{"compound": "phosphorus solute at the Σ9 (221)[1-10] coincidence-site-lattice symmetric tilt boundary in bcc molybdenum", "system": "substituting for Mo 1.8 Å from the boundary plane, one solute atom per 0.89 nm²", "method": "r²SCAN", "remark": "this method missed its lab check", "E_seg relative to a substitutional site in bulk Mo (negative if bound) [eV]": -1.71}
{"compound": "Ti at the coincidence interface of Mo(110) with TiN(001)", "system": "substituting for Mo 3.2 Å from the interface plane, one solute atom per 0.84 nm², matched at 12:10 surface cells, rotated by 26.2°, TiN strained by -1.9% and -4.1%", "method": "r²SCAN", "remark": "not checked against measurements; an idealized interface, with no sites tried inside the TiN", "E_seg relative to a substitutional site in bulk Mo (negative if bound) [eV]": 0.20}